1. cubic SrTiO₃ (Pm-3m) with W/(W+Ti) = 12.5% (2.1×10²¹ cm⁻³), periodically repeated neutral dopants, lattice constants fixed at the undoped r2SCAN values, no SOC: HSE06 on r2SCAN geometries (remark: this method missed its lab check) calculated change in the band gap (undoped host with as many electrons in jellium) 0.256 eV, optical effective mass (undoped host with as many electrons in jellium) 0.761 m_e, unscreened plasma energy (undoped host with as many electrons in jellium) 2.76 eV
2. ordered Mg₀.₇₅Cd₀.₂₅Te in P4̄3m, No. 215, substitutional boron on the magnesium site, ordered alloy, chemical potentials referenced to the elemental phases: hybrid DFT (HSE06) (remark: not checked against measurements) formation energy with Fermi level in mid gap 4.04 eV, most stable charge with Fermi level in mid gap 1 e, formation energy with Fermi level at valence band top (charge +1) 2.66 eV, formation energy with Fermi level at valence band top (charge -1) 7.40 eV